First-principles data

PBEsol gives NaTa$_{3}$N$_{5}$ (space group Cmcm, no. 63) a shear modulus of 87 GPa and a Young's modulus of 231 GPa. r2SCAN gives Nb2W5 (space group R-3m) a shear modulus of 118 GPa and a Young's modulus of 309 GPa.